DFT results

formula  symmetry  functional  remark  highest-frequency Γ mode without LO–TO splitting [cm^-1]
BaAg2GeSe2Te2  Fmm2, no. 42  PET-OMAD-S (machine-learned potential)  without LO-TO splitting  262
NaBaCoH6  F-43m  vdW-DF2  without LO-TO splitting  1683